## amorphous HfO2 surface with an OH density of 6.7 nm⁻², reaction HfCl4 → HfCl3* + Cl* at a full inhibitor layer of isopropanol (bound by iPrOH + OH* → C3H7O* + H2O; 5.0 per nm²), 1.19 nm² surface unit cell, gas-phase pressure of 10 Pa
transition-state theory on r2SCAN+rVV10 results
remark: not checked against measurements; from a constrained structure, not a true saddle; one patch of a glass that a learned potential made; with estimated vibrations
log10 of the rate constant from the adsorbed state in s⁻¹ at 250 °C: 0.1

## clean TiN(100), reaction MoO2Cl2 → MoO2Cl2* (between the inhibitors) at a full inhibitor layer of p-toluidine (bound by toluidine → C7H8N* + ½ H2; 5.6 per nm²), less one molecule per cell,, in-plane cell area 1.78 nm²
optB88-vdW//r2SCAN+rVV10 results
remark: not checked against measurements
ΔE_rxn (separated reactants → adsorbed products): -2.48 eV

## amorphous SiO2 with 4.1 OH per nm², bis(ethylcyclopentadienyl)ruthenium adsorbed on a full inhibitor layer of (dimethylamino)dimethyl(octyl)silane (bound by SiMe2(nOct)(NMe2) + H* → SiC10H23* + C2H7N; 2.8 per nm²), less one molecule per cell,, 1.45 nm² cell
rev-vdW-DF2//r2SCAN+rVV10 results
remark: not checked against measurements; a better pose may have been missed; one patch of a glass that a learned potential made; the reference layer relaxed to a lower form; the slab has a lower form
adsorption energy of the intact molecule, negative when bound: -0.82 eV

## Ru (10-10), bare, reaction MoCl5 → MoCl4* + Cl* at a full inhibitor layer of (dimethylamino)trimethylsilane (bound by SiMe3(NMe2) → SiC5H14N* + ½ H2; 2.2 per nm²), in-plane cell area 0.92 nm²
optB88-vdW//r2SCAN+rVV10 results
remark: not checked against measurements; its electronic state is in doubt; r2SCAN+rVV10's magnetism here may be an artefact
ETS relative to the separated reactants: -4.65 eV
surface reaction barrier starting from the adsorbed state: 0.38 eV
ΔETS, inhibited minus uninhibited surface, each at its best site: 1.93 eV
ΔE_rxn (separated reactants → adsorbed products): -4.66 eV

## bare Cu(111), reaction C6H5S* + H2 → PhSH + H* at a full inhibitor layer of benzenethiol (bound by PhSH → C6H5S* + ½ H2; 5.4 per nm²), 1.48 nm² cell, gas at 10 Pa
transition-state theory on r2SCAN+rVV10 results
remark: this method missed its lab check on layers' densities and losses; a higher saddle may lie on the way; may be too slow, as its settled product isn't used
log kb (base 10, backward reaction, s⁻¹) at 250 °C: 7.8
log10 of the reactive sticking probability at 250 °C: -10.8

## W (110), bare, reaction MoCl5 → MoCl4* + Cl* at a full inhibitor layer of aniline (bound by aniline → C6H6N* + ½ H2; 2.7 per nm²), 1.48 nm² surface unit cell, gas-phase pressure of 10 Pa
transition-state theory on rev-vdW-DF2//r2SCAN+rVV10 results
remark: not checked against measurements; from a constrained structure, not a true saddle; its electronic state is in doubt; other bonds change too; the inhibitors move aside, over an unknown barrier; with estimated vibrations
log kb (base 10, backward reaction, s⁻¹) at 400 °C: 12.3